[SCAN] NiRhAl2 (Fm-3m): average DOS within approximately ±0.2 eV of the Fermi level = 0.576 states/eV per atom, ⟨vF⟩ = 5.063 10⁵ m/s
[rVV10] Nb3CN2 (Immm), +3% shear strain between [010] and [001]: average DOS within approximately ±0.2 eV of the Fermi level = 0.381 states/eV per atom